First-principles data

CaNi3O6 [P63/m] was studied in r2SCAN+U+rVV10, where its average volume per atom equals 11.6 Å^3/atom.
Al3Zn2Sb3Te2 [C2] was studied in r2SCAN+rVV10, where its average volume per atom equals 28.8 Å^3/atom.
Co9Ge [P21/m] was studied in r²SCAN, where its average volume per atom equals 11.0 Å^3/atom.
Hg6Ni9Mn4 [P4/m] was studied in r²SCAN, where its average volume per atom equals 14.6 Å^3/atom.